{"formula": "Al2O3(0001) (α phase, clean surface)", "case": "Cl atom (in Cl4Mo; bonded to Mo, and to Al of the surface; Cl-Mo 2.55 Å, Cl-surface Al 2.23 Å) of the adsorbed product of the step MoCl5 → MoCl4* + Cl*, coverage 0.73 per nm²", "xc": "r²SCAN on r²SCAN+rVV10 geometries", "remark": "the product may have lower forms", "Bader effective charge of chlorine in the ground state [e]": -0.64, "Q_Bader of Cl (final state, incl. core-hole charge) [e]": 0.01, "ΔN_Bader of the adsorbate (core-hole state minus ground state, overestimates charge transfer)": 0.25}
{"formula": "adsorbate-free Co(0001)", "case": "Cl atom (in Cl2Si; bonded to Si; one of 2 alike) of reacted SiH2Cl2 (split into Cl2Si (on Co) and 2 × H (on Co)), coverage 1.19 per nm²", "xc": "r²SCAN on r²SCAN+rVV10 geometries", "remark": "other products may be lower", "Bader effective charge of chlorine in the ground state [e]": -0.74, "Q_Bader of Cl (final state, incl. core-hole charge) [e]": -0.07, "ΔN_Bader of the adsorbate (core-hole state minus ground state, overestimates charge transfer)": 0.77, "range of initial-state Cl 2p3/2 core-level shifts among like atoms (max − min) [eV]": 0.12}
{"formula": "adsorbate-free Mo(110)", "case": "Cl atom (bonded to 3 Mo of the surface; one of 2 alike) of the adsorbed product of the step MoO2Cl* → MoO2* + Cl* (earlier: MoO2Cl2 dissociates at its bond to Cl), coverage 0.89 per nm²", "xc": "r²SCAN on r²SCAN+rVV10 geometries", "remark": "the product may have lower forms", "Bader effective charge of chlorine in the ground state [e]": -0.65, "Q_Bader of Cl (final state, incl. core-hole charge) [e]": -0.12, "ΔN_Bader of the adsorbate (core-hole state minus ground state, overestimates charge transfer)": 0.51}
{"formula": "adsorbate-free Ge(100) with buckled Ge-Ge dimers in a p(2×2) arrangement", "case": "Cl atom (bonded to Ge of the surface) of the adsorbed product of the step HfCl4 → HfCl3* + Cl*, coverage 0.78 per nm²", "xc": "r²SCAN on r²SCAN+rVV10 geometries", "remark": "the product may have lower forms", "Bader effective charge of chlorine in the ground state [e]": -0.57, "Q_Bader of Cl (final state, incl. core-hole charge) [e]": 0.07, "ΔN_Bader of the adsorbate (core-hole state minus ground state, overestimates charge transfer)": 0.29}
{"formula": "bare RuAl(110)", "case": "Cl atom (bonded to Al and 2 Ru of the surface; one of 2 alike) of reacted SiCl4 (split into Cl2Si (on Ru) and 2 × Cl (on Al and Ru)), coverage 1.00 per nm²", "xc": "r²SCAN on r²SCAN+rVV10 geometries", "remark": "other products may be lower", "Bader effective charge of chlorine in the ground state [e]": -0.64, "Q_Bader of Cl (final state, incl. core-hole charge) [e]": -0.11, "ΔN_Bader of the adsorbate (core-hole state minus ground state, overestimates charge transfer)": 0.56}
{"formula": "chlorinated rutile TiO2(110), with 2.6 terminal Cl and 2.6 bridging Cl per nm²", "case": "surface Cl atom (bonded to 2 Ti; 0.6 Å below the surface's top heavy atom; one of 3 alike)", "xc": "r²SCAN on r²SCAN+rVV10 geometries", "Bader effective charge of chlorine in the ground state [e]": -0.59, "Q_Bader of Cl (final state, incl. core-hole charge) [e]": 0.06}
{"formula": "amorphous SiO2 bearing 4.1 OH groups per square nanometer", "case": "Cl atom (in Cl2Si; bonded to Si; one of 2 alike) of the adsorbed product of the step O-H* + O-SiCl3* → (O)2SiCl2* + HCl (earlier: SiCl4 binds at O-H and loses Cl as HCl), coverage 0.69 per nm²", "xc": "r²SCAN on r²SCAN+rVV10 geometries", "remark": "one small patch, and a learned potential made the glass; the surface is metastable, as it has a lower form; the product may have lower forms", "Bader effective charge of chlorine in the ground state [e]": -0.73, "Q_Bader of Cl (final state, incl. core-hole charge) [e]": 0.06, "ΔN_Bader of the adsorbate (core-hole state minus ground state, overestimates charge transfer)": 0.15, "range of initial-state Cl 2p3/2 core-level shifts among like atoms (max − min) [eV]": 0.32}
{"formula": "Si(100)-(2×1) with every dimer capped by one NH2 and one H, the NH2 groups aligned on one side of the row", "case": "Cl atom (bonded to Si; Cl-Si 2.18 Å) of intact adsorbed SiH2Cl2, coverage 0.85 per nm²", "xc": "r²SCAN on r²SCAN+rVV10 geometries", "remark": "at best metastable, as a reacted form is lower", "Bader effective charge of chlorine in the ground state [e]": -0.79, "Q_Bader of Cl (final state, incl. core-hole charge) [e]": 0.00, "ΔN_Bader of the adsorbate (core-hole state minus ground state, overestimates charge transfer)": 0.12}
{"formula": "Si0.5Ge0.5(100) with all dimers as OH–Si–Ge–H, alternating in orientation along the row", "case": "Cl atom (in ClMoO2; bonded to Mo) of the adsorbed product of the step O-H* + MoO2Cl2 → O-MoO2Cl* + HCl, coverage 0.82 per nm²", "xc": "r²SCAN on r²SCAN+rVV10 geometries", "remark": "one random arrangement of the alloy; the product may have lower forms; less sure, as electrons probably drifted into a level that the hole pulls down", "Q_Bader of Cl (final state, incl. core-hole charge) [e]": 0.13, "ΔN_Bader of the adsorbate (core-hole state minus ground state, overestimates charge transfer)": 0.43}
{"formula": "bare wurtzite ZnO(10-10)", "case": "Cl atom (bonded to 2 Zn of the surface) of the adsorbed product of the step HfCl4 → HfCl3* + Cl*, coverage 0.75 per nm²", "xc": "r²SCAN on r²SCAN+rVV10 geometries", "remark": "the product may have lower forms", "Bader effective charge of chlorine in the ground state [e]": -0.60, "Q_Bader of Cl (final state, incl. core-hole charge) [e]": 0.07, "ΔN_Bader of the adsorbate (core-hole state minus ground state, overestimates charge transfer)": 0.29}
{"formula": "(0001) face of ruthenium with 25% of its hcp hollows filled by oxygen in a 2×2 superstructure", "case": "Cl atom (bonded to Mo; one of 2 alike) of intact adsorbed MoCl5, coverage 0.99 per nm²", "xc": "r²SCAN on r²SCAN+rVV10 geometries", "remark": "at best metastable, as a reacted form is lower", "Bader effective charge of chlorine in the ground state [e]": -0.49, "Q_Bader of Cl (final state, incl. core-hole charge) [e]": 0.06, "ΔN_Bader of the adsorbate (core-hole state minus ground state, overestimates charge transfer)": 0.72}
{"formula": "clean (010) face of orthorhombic NiSi (Pnma, shortest axis b)", "case": "Cl atom (bonded to Hf, and to Ni of the surface; one of 2 alike) of intact adsorbed HfCl4, coverage 0.89 per nm²", "xc": "r²SCAN on r²SCAN+rVV10 geometries", "remark": "the thin slab distorts; the surface is metastable, as it has a lower form", "Bader effective charge of chlorine in the ground state [e]": -0.61, "Q_Bader of Cl (final state, incl. core-hole charge) [e]": -0.02, "ΔN_Bader of the adsorbate (core-hole state minus ground state, overestimates charge transfer)": 0.57}
{"formula": "an extra Cl atom in amorphous Ta4N5", "case": "in one cell, at the highest saddle of the easiest endless path, with nearby atoms Ta 2.47, N 2.53, N 2.55, Ta 2.55, N 2.58, Ta 2.60, Ta 2.78, N 2.81, Ta 2.81, Ta 2.96 Å away", "xc": "r2SCAN", "remark": "a learned potential made the glass", "Bader charge on Cl [e]": -0.77, "partial atomic volume Ω_Cl (rough estimate) [Å³]": 18.5, "max. host atom displacement (N moves most) [angstrom]": 1.26}
{"formula": "bare Al(111)", "case": "Cl atom (in Cl3MoO; bonded to Mo, and to Al of the surface; one of 3 alike) of the adsorbed product of the step MoOCl4 → MoOCl3* + Cl*, coverage 0.91 per nm²", "xc": "r²SCAN on r²SCAN+rVV10 geometries", "remark": "the product may have lower forms", "Bader effective charge of chlorine in the ground state [e]": -0.74, "Q_Bader of Cl (final state, incl. core-hole charge) [e]": -0.11, "ΔN_Bader of the adsorbate (core-hole state minus ground state, overestimates charge transfer)": 0.54, "range of initial-state Cl 2p3/2 core-level shifts among like atoms (max − min) [eV]": 0.26}
{"formula": "hydroxylated m-ZrO2(-111) at a bridging OH coverage of 4.5 nm⁻²", "case": "Cl atom (bonded to Zr of the surface; accepting an H bond from O; one of 2 alike) of reacted SiH2Cl2 (split into SiH2 (on O) and 2 × Cl (on Zr)), coverage 0.75 per nm²", "xc": "r²SCAN on r²SCAN+rVV10 geometries", "remark": "other products may be lower", "Bader effective charge of chlorine in the ground state [e]": -0.71, "Q_Bader of Cl (final state, incl. core-hole charge) [e]": 0.03, "ΔN_Bader of the adsorbate (core-hole state minus ground state, overestimates charge transfer)": 0.23, "range of initial-state Cl 2p3/2 core-level shifts among like atoms (max − min) [eV]": 0.28}
{"formula": "clean (-111) face of HfO2 in the monoclinic phase", "case": "Cl atom (bonded to Si; Cl-Si 2.12 Å) of intact adsorbed SiCl4, coverage 0.76 per nm²", "xc": "r²SCAN on r²SCAN+rVV10 geometries", "remark": "at best metastable, as a reacted form is lower", "Bader effective charge of chlorine in the ground state [e]": -0.72, "Q_Bader of Cl (final state, incl. core-hole charge) [e]": 0.03, "ΔN_Bader of the adsorbate (core-hole state minus ground state, overestimates charge transfer)": 0.15}
{"formula": "clean NiAl(110)", "case": "Cl atom (bonded to Al and 2 Ni of the surface) of reacted SiCl4 (split into Cl3Si (on Al and Ni) and Cl (on Al and Ni)), coverage 1.08 per nm²", "xc": "r²SCAN on r²SCAN+rVV10 geometries", "remark": "other products may be lower", "Bader effective charge of chlorine in the ground state [e]": -0.70, "Q_Bader of Cl (final state, incl. core-hole charge) [e]": -0.13, "ΔN_Bader of the adsorbate (core-hole state minus ground state, overestimates charge transfer)": 0.49}
{"formula": "adsorbate-free Ir(111)", "case": "Cl atom (in Cl3Si; bonded to Si, and to Ir of the surface) of reacted Si2Cl6 (split into Cl2Si (on Ir), Cl3Si (on Ir) and Cl (on Ir)), coverage 0.98 per nm²", "xc": "r²SCAN on r²SCAN+rVV10 geometries", "remark": "other products may be lower", "Bader effective charge of chlorine in the ground state [e]": -0.63, "Q_Bader of Cl (final state, incl. core-hole charge) [e]": -0.06, "ΔN_Bader of the adsorbate (core-hole state minus ground state, overestimates charge transfer)": 0.76}
{"formula": "one chlorine atom introduced into the amorphous WSi2 structure", "case": "in one cell, at the most stable site, with nearby atoms W 2.40, W 2.47, Si 2.81 Å away", "xc": "r2SCAN", "remark": "a most stable site has a host atom moved to another place, and a lower one may have been missed; a learned potential made the glass", "Bader charge on Cl [e]": -0.66, "partial atomic volume Ω_Cl (rough estimate) [Å³]": 20.0, "max. host atom displacement (Si moves most) [angstrom]": 2.31}
{"formula": "adsorbate-free Cu(111)", "case": "Cl atom (bonded to 3 Cu of the surface) of reacted Si(nPr)Cl3 (split into C3H7Cl2Si (on Cu) and Cl (on Cu)), coverage 1.14 per nm²", "xc": "r²SCAN on r²SCAN+rVV10 geometries", "remark": "other products may be lower", "Bader effective charge of chlorine in the ground state [e]": -0.55, "Q_Bader of Cl (final state, incl. core-hole charge) [e]": -0.03, "ΔN_Bader of the adsorbate (core-hole state minus ground state, overestimates charge transfer)": 0.56}
{"formula": "β-Si3N4(0001) with 6.0 NH2 and 6.0 NH per nm²", "case": "Cl atom (in Cl3Hf; bonded to Hf; accepting an H bond from N; one of 2 alike) of the adsorbed product of the step N-H* + HfCl4 → N-HfCl3* + HCl, coverage 0.67 per nm²", "xc": "r²SCAN on r²SCAN+rVV10 geometries", "remark": "the product may have lower forms", "Bader effective charge of chlorine in the ground state [e]": -0.71, "Q_Bader of Cl (final state, incl. core-hole charge) [e]": 0.04, "ΔN_Bader of the adsorbate (core-hole state minus ground state, overestimates charge transfer)": 0.23, "range of initial-state Cl 2p3/2 core-level shifts among like atoms (max − min) [eV]": 0.21}
{"formula": "bare Rh(111)", "case": "Cl atom (bonded to 3 Rh of the surface) of reacted SiMe3Cl (split into C2H6Si (on Rh), CH3 (on Rh) and Cl (on Rh)), coverage 1.01 per nm²", "xc": "r²SCAN on r²SCAN+rVV10 geometries", "remark": "other products may be lower", "Bader effective charge of chlorine in the ground state [e]": -0.43, "Q_Bader of Cl (final state, incl. core-hole charge) [e]": -0.03, "ΔN_Bader of the adsorbate (core-hole state minus ground state, overestimates charge transfer)": 0.66}
{"formula": "TiN(111) with a mixed O/OH termination (O:OH = 2:1) filling all sites of the next N layer", "case": "Cl atom (bonded to Ti of the surface) of reacted ClF3 (split into Cl (on Ti), 2 × F (on Ti) and HF (with H from the slab, with no bond to the surface)), coverage 1.08 per nm²", "xc": "r²SCAN on r²SCAN+rVV10 geometries", "remark": "an idealized termination; other products may be lower", "Bader effective charge of chlorine in the ground state [e]": -0.53, "Q_Bader of Cl (final state, incl. core-hole charge) [e]": 0.06, "ΔN_Bader of the adsorbate (core-hole state minus ground state, overestimates charge transfer)": 0.47}
{"formula": "Si-terminated bare CoSi2(111) surface (outermost trilayer Si-Co-Si)", "case": "Cl atom (bonded to Ti; Cl-Ti 2.24 Å) of intact adsorbed TiCl4, coverage 0.91 per nm²", "xc": "r²SCAN on r²SCAN+rVV10 geometries", "remark": "at best metastable, as a reacted form is lower", "Bader effective charge of chlorine in the ground state [e]": -0.56, "Q_Bader of Cl (final state, incl. core-hole charge) [e]": 0.02, "ΔN_Bader of the adsorbate (core-hole state minus ground state, overestimates charge transfer)": 0.62}
{"formula": "bare W(110)", "case": "Cl atom (bonded to 3 W of the surface; one of 2 alike) of the adsorbed product of the step MoO2Cl* → MoO2* + Cl* (earlier: MoO2Cl2 dissociates at its bond to Cl), coverage 0.88 per nm²", "xc": "r²SCAN on r²SCAN+rVV10 geometries", "remark": "the product may have lower forms", "Bader effective charge of chlorine in the ground state [e]": -0.62, "Q_Bader of Cl (final state, incl. core-hole charge) [e]": -0.11, "ΔN_Bader of the adsorbate (core-hole state minus ground state, overestimates charge transfer)": 0.54, "range of initial-state Cl 2p3/2 core-level shifts among like atoms (max − min) [eV]": 0.09}
{"formula": "bare non-crystalline InGaZnO4", "case": "Cl atom (bonded to O and Zn of the surface) of reacted Cl2 (split into Cl (on Zn) and Cl (on O and Zn)), coverage 0.86 per nm²", "xc": "r²SCAN on r²SCAN+rVV10 geometries", "remark": "one small patch, and a learned potential made the glass; other products may be lower", "Bader effective charge of chlorine in the ground state [e]": 0.17}
{"formula": "an extra Cl atom in amorphous Ti35Si22N43", "case": "in one cell, at the most stable site, with nearby atoms Ti 2.51, Ti 2.56, Ti 2.70, Ti 3.05, Ti 3.09 Å away", "xc": "r2SCAN", "remark": "a most stable site has a host atom moved to another place, and a lower one may have been missed; a learned potential made the glass", "Bader charge on Cl [e]": -0.78, "partial atomic volume Ω_Cl (rough estimate) [Å³]": 6.9, "max. host atom displacement (Ti moves most) [angstrom]": 1.59}